Relaxed structures from a DFT study of In on Al's site at the Al core of the 90° Shockley partial in AlAs (F-43m)

They can include metastable forms and reference structures, such as a clean host or a free molecule. Learned potentials proposed many of the starting structures, and made any amorphous part.

The host after the guest has left (288 Al and 288 As atoms), relaxed in r2SCAN:
576
Lattice="19.6482 -19.728 0.0167 22.0094 19.728 -0.0284 0 0 16.0645" pbc="T T T"
As 20.448 -16.853 0.022
As 15.687 -13.558 0.02
As 22.641 -13.557 0.012
Al 18.008 -12.734 0.017
As 10.992 -10.277 0.022
As 17.98 -10.269 0.014
As 24.905 -10.252 0.005
Al 13.321 -9.431 0.011
Al 20.301 -9.448 0.01
As 20.339 -6.986 0.011
As 27.234 -7.001 0.002
Al 8.608 -6.154 0.009
Al 15.711 -6.151 0.012
Al 22.66 -6.157 0.004
Al 29.546 -6.209 0.011
As 29.613 -3.75 -0.002
As 36.283 -3.786 -0.005
As 15.836 -3.69 0.014
As 22.788 -3.696 0
Al 3.803 -2.894 0.004
Al 18.2 -2.868 0.015
As 3.429 -0.441 0.032
As 18.538 -0.421 0.032
Al 1.107 0.418 0.025
Al 20.871 0.427 0.006
As 35.492 2.828 0.022
As 21.191 2.877 0.005
Al 23.531 3.709 -0.004
Al 37.808 3.704 0.003
Al 16.701 3.769 0.002
As 30.658 6.106 0.019
As 16.757 6.209 0.004
As 23.637 6.169 0.001
Al 19.057 7.012 0.001
Al 25.973 6.974 0.001
Al 32.997 6.955 0.002
As 12.162 9.435 -0.015
As 26 9.441 0
As 19.064 9.462 0.004
Al 14.466 10.234 0.015
Al 21.368 10.278 -0.002
Al 28.329 10.256 0.003
As 14.435 12.671 0.047
As 21.319 12.735 -0.002
As 28.297 12.727 -0.01
Al 16.724 13.499 -0.005
Al 23.625 13.549 -0.009
As 23.508 16.009 -0.013
Al 18.89 16.831 -0.01
Al 30.656 3.618 0.054
Al 31.937 -3.019 0.171
Al 13.978 0.617 0.26
As 32.504 -0.615 0.66
Al 11.627 0.667 1.315
As 34.767 -0.611 1.792
As 12.233 -3.547 1.894
As 28.82 -0.474 1.885
Al 24.375 0.422 1.938
As 11 2.977 1.89
Al 6.502 3.756 1.934
As 16.991 -16.845 2.033
Al 19.295 -16.015 2.029
As 19.18 -13.558 2.023
As 26.079 -13.533 1.999
Al 14.478 -12.77 2.028
Al 21.485 -12.733 2.016
As 14.476 -10.281 2.021
As 21.454 -10.276 2.015
As 28.344 -10.284 2.005
Al 16.811 -9.452 2.024
Al 30.657 -9.516 2.006
Al 9.831 -9.423 2.032
Al 23.759 -9.444 2.013
As 30.643 -7.091 2.007
As 16.853 -6.979 2.029
As 23.789 -6.991 2.009
As 9.841 -6.923 2.016
Al 19.192 -6.161 2.02
Al 26.1 -6.179 2.003
Al 12.182 -6.056 1.972
As 5.01 -3.71 2.026
As 19.324 -3.698 2.026
As 26.195 -3.721 1.99
Al 35.151 -3.04 2.02
Al 7.336 -2.894 2.034
Al 21.669 -2.86 2.006
Al 28.508 -2.932 1.995
Al 14.688 -2.831 2.006
As 6.932 -0.434 1.995
As 22.011 -0.41 1.995
Al 4.553 0.421 2.009
Al 39.333 0.428 2.007
As 4.244 2.872 2.001
As 17.759 2.875 2.018
As 24.699 2.873 1.99
Al 34.203 3.57 2.02
Al 20.073 3.71 2.018
Al 27.077 3.661 1.994
Al 13.269 3.837 1.964
As 27.147 6.136 2.003
As 34.154 6.075 2.006
As 20.175 6.169 2.014
As 13.309 6.257 2.004
Al 29.494 6.946 2.033
Al 8.727 7.01 1.966
Al 15.622 7.011 2.013
Al 22.492 6.992 2.012
As 15.617 9.447 2.025
As 29.517 9.436 2.013
As 22.518 9.454 2.011
Al 17.913 10.27 2.017
Al 24.838 10.268 2.01
As 17.863 12.719 2.022
As 24.8 12.733 2.005
Al 20.155 13.55 2.009
Al 27.119 13.55 2.002
As 20.037 16.007 2.006
Al 22.322 16.842 1.995
As 22.014 19.301 2.003
Al 32.938 -6.31 2.097
As 15.19 -0.422 2.115
Al 17.495 0.42 2.069
As 31.769 2.782 2.106
As 32.898 -3.886 2.205
Al 31.072 0.399 2.346
As 11.513 -0.323 3.742
As 38.126 -0.423 3.949
Al 27.728 0.383 3.89
Al 9.952 3.773 3.927
As 20.456 -16.855 4.036
Al 22.745 -16.018 4.026
As 15.68 -13.57 4.031
As 22.635 -13.567 4.025
Al 18.002 -12.744 4.029
Al 24.926 -12.737 4.014
As 10.994 -10.285 4.035
As 17.979 -10.28 4.026
As 24.888 -10.291 4.017
Al 20.299 -9.457 4.023
Al 27.191 -9.488 4.011
Al 13.315 -9.413 4.02
As 27.183 -7.054 4.012
As 20.34 -6.996 4.021
As 13.336 -6.913 4
Al 29.5 -6.329 4.013
Al 22.656 -6.162 4.014
Al 8.675 -6.071 4.029
Al 15.697 -6.13 4.036
As 29.494 -3.917 3.987
As 15.796 -3.659 4.049
As 22.782 -3.705 4.008
As 8.693 -3.548 4.019
Al 3.789 -2.895 4.028
Al 18.184 -2.856 4.032
Al 25.105 -2.878 3.997
Al 11.137 -2.779 3.962
As 3.462 -0.434 4.022
As 25.403 -0.425 3.977
Al 1.118 0.418 4.027
Al 20.912 0.422 4.034
Al 35.735 0.403 3.961
Al 7.588 0.639 4.01
As 28.225 2.82 4.017
As 14.307 2.89 3.978
As 21.211 2.874 4.017
As 35.459 2.853 4.015
As 7.634 3.021 3.995
Al 16.63 3.703 4.017
Al 23.552 3.698 4.009
Al 37.794 3.691 4.002
As 9.872 6.208 3.978
As 16.722 6.159 4.025
As 23.654 6.165 4.012
Al 32.996 6.945 4.021
Al 12.17 7.029 4.009
Al 19.031 6.987 4.022
Al 25.991 6.975 4.015
As 19.05 9.444 4.027
As 12.151 9.455 4.014
As 26.024 9.453 4.013
Al 14.468 10.223 4.041
Al 21.357 10.271 4.02
Al 28.354 10.286 4.02
As 21.31 12.732 4.021
As 28.351 12.778 4.007
Al 16.711 13.521 4.038
Al 23.617 13.548 4.012
As 23.497 16.01 4.007
Al 18.866 16.851 4.006
As 36.263 -3.756 4.07
As 18.554 -0.41 4.092
Al 13.982 0.435 4.054
Al 30.637 3.618 4.114
As 30.652 6.105 4.061
As 14.44 12.65 4.077
Al 31.717 -3.03 4.191
As 31.219 -0.618 4.583
As 28.905 -0.631 5.765
Al 10.994 0.648 5.874
As 16.962 -16.853 6.043
Al 19.276 -16.03 6.04
As 19.167 -13.569 6.039
As 26.078 -13.526 6.03
Al 14.514 -12.73 6.041
Al 21.474 -12.745 6.035
As 14.493 -10.255 6.025
As 21.441 -10.287 6.032
As 28.342 -10.28 6.018
Al 23.746 -9.458 6.023
Al 30.651 -9.493 6.039
Al 9.832 -9.433 6.046
Al 16.825 -9.445 6.034
As 30.629 -7.069 6.044
As 16.867 -6.98 6.029
As 23.767 -7.008 6.024
As 9.839 -6.932 6.04
Al 19.202 -6.163 6.03
Al 26.077 -6.209 6.02
Al 12.184 -6.087 6.028
As 26.149 -3.761 6.011
As 5.021 -3.707 6.027
As 19.336 -3.705 6.026
As 12.239 -3.583 6.026
Al 28.47 -3.045 5.997
Al 7.347 -2.887 6.012
Al 21.679 -2.868 6.022
As 34.821 -0.456 6.016
As 22.031 -0.421 6.029
Al 4.554 0.426 6.023
Al 24.367 0.421 6.019
Al 39.257 0.413 5.997
As 4.247 2.875 6.016
As 17.742 2.874 6.027
As 24.692 2.873 6.02
As 11.016 3.03 6.003
Al 20.071 3.699 6.02
Al 27.062 3.665 6.022
Al 6.501 3.767 6.048
Al 13.341 3.797 6.016
As 27.144 6.14 6.027
As 13.307 6.226 6.016
As 20.176 6.162 6.025
As 34.205 6.157 6.029
Al 8.727 7.014 5.991
Al 15.619 7.007 6.037
Al 22.496 6.985 6.02
As 22.523 9.45 6.023
As 29.514 9.441 6.034
Al 17.91 10.276 6.036
Al 24.843 10.265 6.02
As 17.86 12.726 6.048
As 24.806 12.733 6.015
Al 20.148 13.567 6.026
Al 27.126 13.551 6.013
As 20.027 16.027 6.022
Al 22.316 16.856 6.013
As 21.991 19.313 5.994
Al 32.926 -6.271 6.089
Al 35.086 -2.913 6.065
Al 14.656 -2.799 6.071
As 6.927 -0.421 6.051
Al 17.354 0.433 6.074
As 31.957 2.841 6.102
Al 34.28 3.685 6.058
Al 29.489 6.953 6.061
As 15.613 9.446 6.052
As 32.871 -3.848 6.151
As 14.929 -0.337 6.179
Al 32.548 0.431 6.314
As 10.221 -0.463 7.861
Al 28.031 0.343 7.916
As 20.451 -16.859 8.042
Al 22.739 -16.026 8.046
As 22.636 -13.57 8.038
Al 24.918 -12.71 8.033
As 17.977 -10.273 8.046
As 24.886 -10.271 8.031
Al 20.298 -9.451 8.042
Al 27.192 -9.476 8.026
Al 13.324 -9.442 8.039
As 13.364 -6.961 8.016
As 20.336 -6.989 8.043
As 27.185 -7.042 8.03
Al 15.715 -6.153 8.037
Al 22.656 -6.16 8.036
As 29.515 -3.852 8.039
As 15.845 -3.69 8.032
As 22.787 -3.7 8.033
Al 3.824 -2.878 8.047
Al 10.868 -2.872 7.975
Al 18.211 -2.869 8.036
Al 25.114 -2.857 8.021
As 18.558 -0.423 8.023
As 25.568 -0.424 7.965
As 38.193 -0.418 8.03
Al 1.143 0.416 8.024
Al 20.893 0.422 8.013
As 28.271 2.811 7.999
As 7.65 2.916 8.027
As 21.201 2.874 8.029
As 14.428 3.032 8.045
Al 23.542 3.702 8.025
Al 37.784 3.693 8.036
Al 9.897 3.822 8.039
Al 16.716 3.779 8.047
As 9.869 6.245 8.004
As 16.765 6.217 8.045
As 23.644 6.164 8.031
Al 32.997 6.946 8.046
Al 12.179 7.019 8.031
Al 19.065 7.02 8.036
Al 25.981 6.967 8.034
As 12.161 9.446 8.024
As 26.006 9.438 8.032
As 19.071 9.47 8.039
Al 21.374 10.29 8.03
Al 28.334 10.255 8.043
As 21.327 12.749 8.027
As 28.302 12.729 8.029
Al 16.695 13.557 8.049
Al 23.634 13.564 8.024
As 23.524 16.027 8.013
Al 18.849 16.857 8.031
As 15.682 -13.564 8.053
Al 18.002 -12.739 8.05
As 10.993 -10.283 8.059
Al 29.489 -6.268 8.05
Al 8.613 -6.158 8.053
As 8.528 -3.69 8.053
As 36.23 -3.723 8.08
Al 31.769 -2.954 8.146
As 31.465 -0.588 8.136
As 3.516 -0.418 8.059
Al 35.811 0.35 8.133
Al 7.955 0.474 8.093
As 35.472 2.828 8.056
Al 30.669 3.575 8.099
As 30.667 6.079 8.059
Al 14.461 10.259 8.059
As 14.418 12.697 8.09
Al 13.992 0.639 8.31
Al 11.691 0.629 9.494
As 12.272 -3.602 9.924
As 26.073 -13.514 10.027
Al 21.484 -12.738 10.048
As 21.449 -10.28 10.047
As 28.343 -10.262 10.034
Al 23.753 -9.45 10.044
Al 30.662 -9.499 10.047
As 30.646 -7.078 10.041
As 23.777 -6.998 10.045
Al 26.086 -6.186 10.038
Al 12.194 -6.091 10.002
As 26.172 -3.734 10.034
Al 21.668 -2.861 10.038
Al 28.48 -2.928 10.032
Al 14.712 -2.824 10.03
As 28.814 -0.486 10.045
As 22.003 -0.411 10.024
Al 24.372 0.411 9.962
Al 39.348 0.421 10.009
As 4.235 2.869 10.033
As 10.993 2.948 10
As 17.781 2.876 10.05
As 24.704 2.864 10.023
Al 27.087 3.644 10.019
Al 20.088 3.711 10.044
Al 6.482 3.776 10.018
Al 13.261 3.825 10.03
As 27.152 6.125 10.034
As 34.161 6.067 10.047
As 20.186 6.17 10.043
As 13.311 6.252 10.05
Al 8.717 7.037 10.011
Al 22.5 6.998 10.039
As 29.52 9.424 10.049
As 22.527 9.461 10.039
Al 17.912 10.281 10.045
Al 24.846 10.279 10.037
As 17.863 12.731 10.043
As 24.813 12.747 10.034
Al 20.154 13.561 10.035
Al 27.133 13.576 10.039
As 20.04 16.015 10.023
Al 22.324 16.848 10.018
As 22.036 19.306 9.994
As 16.988 -16.848 10.058
Al 19.29 -16.02 10.054
As 19.18 -13.561 10.052
Al 14.479 -12.771 10.063
As 14.478 -10.282 10.054
Al 16.811 -9.45 10.055
Al 9.83 -9.426 10.069
As 16.852 -6.977 10.059
As 9.843 -6.924 10.059
Al 19.191 -6.16 10.052
Al 32.916 -6.201 10.112
As 5.038 -3.682 10.062
As 19.322 -3.696 10.056
Al 7.358 -2.81 10.09
Al 35.106 -2.805 10.088
As 15.271 -0.423 10.11
As 34.584 -0.431 10.079
Al 4.654 0.428 10.078
Al 17.55 0.417 10.071
As 31.807 2.732 10.146
Al 34.22 3.554 10.074
Al 29.502 6.926 10.068
Al 15.62 7.017 10.052
As 15.616 9.455 10.058
As 32.867 -3.762 10.176
As 7.037 -0.35 10.184
Al 31.225 0.302 10.325
As 11.826 -0.406 11.758
Al 35.914 0.379 11.905
Al 27.188 -9.479 12.043
As 27.184 -7.048 12.045
As 13.338 -6.922 12.042
Al 29.502 -6.324 12.045
As 29.493 -3.917 12.02
Al 25.094 -2.883 12.039
Al 11.196 -2.778 11.979
As 3.451 -0.428 12.026
As 25.356 -0.429 12.03
As 38.272 -0.416 12.028
Al 1.127 0.421 12.028
Al 27.666 0.395 11.954
As 14.342 2.87 12.011
As 21.215 2.876 12.049
As 7.578 3.017 12.031
Al 16.642 3.702 12.047
Al 23.552 3.703 12.032
Al 37.805 3.703 12.037
Al 9.87 3.813 12.012
As 9.869 6.248 12.004
As 23.656 6.17 12.041
Al 19.037 6.986 12.048
Al 25.991 6.984 12.035
As 19.055 9.441 12.047
As 26.027 9.462 12.04
Al 21.36 10.272 12.046
Al 28.359 10.297 12.046
As 21.314 12.73 12.041
As 28.362 12.792 12.038
Al 23.619 13.551 12.039
As 23.499 16.01 12.029
Al 18.888 16.856 12.034
As 20.447 -16.854 12.063
Al 22.738 -16.02 12.06
As 15.694 -13.558 12.065
As 22.635 -13.566 12.056
Al 18.011 -12.736 12.06
Al 24.925 -12.73 12.05
As 10.994 -10.291 12.07
As 17.983 -10.272 12.059
As 24.887 -10.285 12.051
Al 20.302 -9.452 12.056
Al 13.316 -9.418 12.056
As 20.337 -6.992 12.057
Al 22.654 -6.162 12.052
Al 15.696 -6.129 12.068
Al 8.682 -6.031 12.066
As 15.798 -3.658 12.082
As 22.772 -3.705 12.05
As 36.276 -3.735 12.052
As 8.715 -3.505 12.067
Al 3.788 -2.883 12.055
Al 18.184 -2.853 12.064
As 18.562 -0.409 12.123
Al 14.116 0.4 12.096
Al 20.909 0.423 12.063
As 28.218 2.82 12.061
As 35.5 2.841 12.063
Al 30.651 3.567 12.137
As 30.659 6.07 12.097
As 16.732 6.158 12.053
Al 32.997 6.937 12.051
Al 12.169 7.039 12.051
As 12.159 9.467 12.05
Al 14.466 10.257 12.062
As 14.436 12.692 12.076
Al 16.715 13.548 12.052
Al 31.716 -3.032 12.222
Al 8.062 0.619 12.278
As 31.243 -0.622 12.744
Al 10.373 0.617 13.417
As 28.924 -0.614 13.79
As 26.169 -3.756 14.05
Al 28.487 -3.026 14.016
Al 7.312 -2.827 14.046
As 34.912 -0.456 13.967
Al 24.316 0.438 14.045
Al 39.37 0.429 14.026
As 10.997 2.942 13.979
Al 13.285 3.742 14.021
Al 27.043 3.695 14.036
Al 6.482 3.769 14.05
As 13.303 6.188 14.039
Al 8.718 7.032 14.015
Al 22.494 6.986 14.049
Al 24.839 10.263 14.049
As 17.869 12.706 14.048
As 24.799 12.728 14.045
Al 27.117 13.551 14.039
As 20.045 16.008 14.043
Al 22.328 16.847 14.041
As 22.056 19.309 14.027
As 16.98 -16.846 14.081
Al 19.286 -16.019 14.075
As 19.177 -13.559 14.072
As 26.07 -13.516 14.07
Al 14.516 -12.729 14.071
Al 21.483 -12.737 14.066
As 14.492 -10.252 14.064
As 21.449 -10.279 14.066
As 28.344 -10.261 14.051
Al 23.755 -9.452 14.059
Al 30.656 -9.482 14.072
Al 9.83 -9.425 14.073
Al 16.825 -9.442 14.067
As 30.649 -7.053 14.074
As 16.862 -6.976 14.065
As 23.778 -7 14.061
As 9.841 -6.926 14.068
Al 32.952 -6.272 14.114
Al 19.198 -6.16 14.066
Al 26.091 -6.204 14.057
Al 12.185 -6.075 14.065
As 5.006 -3.717 14.053
As 19.325 -3.701 14.066
As 12.245 -3.581 14.072
Al 21.666 -2.865 14.06
Al 35.149 -2.918 14.059
Al 14.659 -2.8 14.108
As 6.739 -0.423 14.071
As 21.994 -0.416 14.077
Al 4.47 0.418 14.067
Al 17.38 0.426 14.121
As 4.221 2.876 14.056
As 17.753 2.87 14.06
As 24.678 2.885 14.053
Al 20.073 3.7 14.052
Al 34.308 3.678 14.074
As 20.177 6.162 14.056
As 27.136 6.161 14.054
As 34.206 6.151 14.062
Al 15.605 6.996 14.057
Al 29.486 6.958 14.075
As 15.609 9.44 14.066
As 22.519 9.448 14.052
As 29.514 9.444 14.059
Al 17.91 10.259 14.055
Al 20.157 13.551 14.051
As 32.924 -3.84 14.167
As 14.993 -0.353 14.242
As 31.972 2.813 14.17
Al 32.663 0.427 14.434
As 10.209 -0.408 15.716
Al 27.934 0.41 15.896
Al 25.117 -2.862 16.046
Al 10.833 -2.795 15.978
As 25.538 -0.416 15.976
As 38.297 -0.432 16.044
Al 7.927 0.427 15.997
Al 35.978 0.386 15.967
As 7.643 2.887 16.023
As 28.25 2.853 16.018
Al 9.886 3.804 15.963
As 9.862 6.233 16.015
Al 12.173 7.005 16.039
Al 22.735 -16.014 16.074
Al 24.927 -12.698 16.066
Al 27.215 -9.451 16.063
As 13.358 -6.947 16.06
As 8.519 -3.689 16.062
As 14.414 3.011 16.055
